Computed values

| formula | space group | case | method | remark | result |
|---|---|---|---|---|---|
| the gas-phase reaction Pd(iPr-amd)2 + H2O → Pd(OH)(iPr-amd) + HiPr-amd | - | iPr-amd: N,N'-diisopropylacetamidinato | ωB97M(2)//PBE0-D3(BJ) | not checked against measurements; the saddle lies below the separated products; the barrier from the reactants' complex may be much higher | activation enthalpy at 298 K (one step, from separated reactants) 33.1 kJ/mol |
| gaseous Al(nBu) | - | name: butylaluminium | ωB97M-V//ωB97X-D3(BJ) | not checked against measurements | adiabatic ionization energy 7.16 eV |
| zinc-blende GaAs | F-43m | O on As's site next to a vacancy of Ga, in its lowest form at each charge | DD-r2SCAN | - | lowest principal value of the elastic dipole (positive if it expands the crystal) (charge -2, Fermi level at the valence band top) -17.2 eV; middle principal value of the elastic dipole (positive if it expands the crystal) (charge -2, Fermi level at the valence band top) -17.2 eV; highest principal value of the elastic dipole (positive if it expands the crystal) (charge -2, Fermi level at the valence band top) -8.8 eV |
| Zr-substituted perovskite SrTiO3 (1 Zr on Ti sites per 4 formula units) | - | coherently strained (001) film, biaxial ε∥ = +1%, P1 symmetry, referred to pseudocubic axes with b ≥ a | PBEsol on r2SCAN+rVV10 geometries | this method missed its lab check; for one orientation of the dopants | optical permittivity along a 5.47; optical permittivity along b 5.47; optical permittivity along c 5.53 |